Computed values

At the r2SCAN+D4 level, CaAg2Se2 in P-3m1, #164 shows a theoretical smallest direct gap of 1.002 eV.
According to SCAN, Al5P2Sb3 in R3m has a theoretical smallest direct gap of 0.700 eV.
At the HISS+SOC level, antimony thiophosphate in C222_1, #20 shows a theoretical smallest direct gap of 3.148 eV.
According to HSE06, a (010) slab of In2B2As3Sb in Cm, #8 (5.6 Å thin film) (remark: doubtful) has a theoretical smallest direct gap of 0.494 eV.